DFT results

formula, symmetry, system, theory, remark, result
ZnTiF6, R-3, "(11-20) surface, 13.3 Å film", GGA-PBEsol, -, E_surf 0.68 J/m2
MoCs2OBr5, I4mm, "substitutional nitrogen impurity at the oxygen site (N_O), substituted fraction x = 1/4", r²SCAN, -, length of lattice vector a 7.541 Å; unit-cell edge length c 10.97 Å; mean shortest interatomic distance from the doping site 1.641 Å; atomic volume change ΔΩ/Ω0 -0.228 %
GeSi5 (001) surface, P2/c, "hydrogen-terminated film, 16.4 Å thick", LDA, doubtful: the cell's symmetry or starting geometry may have kept it from a lower structure, ionization potential 4.89 eV
LuYGe2O7, C2, -, LDA, doubtful: it includes the strain energy of another functional's geometry, "E_mix (ref. Lu2Ge2O7 and Y2Ge2O7, both C2/m) -3.329 meV atom⁻¹"
CoGa4Al, I4/mcm, -, HISS+SOC, -, electronic density of states near the Fermi level (within about 0.4 eV) 0.289 states/eV per atom
yttrium platinum aluminum silicide Y3PtAl3Si2, P-62m, -, r²SCAN, -, min. optical phonon freq. at Γ (imag. as negative) 105.2 cm^-1
TiZrSe2Te2, P2/m, "ultrathin sheet, 3 layers thick", TASK, -, work function φ 4.97 eV
ThRuSi3, I4mm, "(100) surface, 6.3 Å film", GGA-PBEsol, -, work function φ 4.07 eV
strontium tantalum oxide Sr3Ta2O8, R-3m, -, HSE, -, V/N 15.9 Å³/atom
Mo2ZrSe4Te2, Cm, "ultrathin sheet, thickness 1 layer", vdW-DF3-opt1, doubtful, ionization potential 5.14 eV
hafnium zirconium tin sulfide Hf2ZrSnS8, C2/m, "ultrathin sheet, thickness 1 layer", r²SCAN+D3(BJ), -, hole eff. mass (directional harmonic avg.) 0.379 m_e
silver cadmium thallium sulfide AgCd2TlS4, I-42m, -, MACE-MPA-0 (machine-learned potential), -, B0 46 GPa
intermetallic CaIrGa3 (100) surface, I4mm, film thickness 8.4 Å, PET-MAD-S 1.6 (machine-learned potential), -, E_surf 0.94 J/m2
intermetallic Ag5Al7, Pm, -, HSE, -, electronic density of states near the Fermi level (within about 0.4 eV) 0.272 states/eV per atom
intermetallic ZrCu3 (0001) surface, P6_3/mmc, film thickness 6.3 Å, HISS, -, calculated energy gap 0.00 eV
magnesium zinc vanadium oxide MgZn2V2O8, C2/m, -, PET-OMAD-S+D3(BJ) (machine-learned potential), -, V/N 10.7 Å³/atom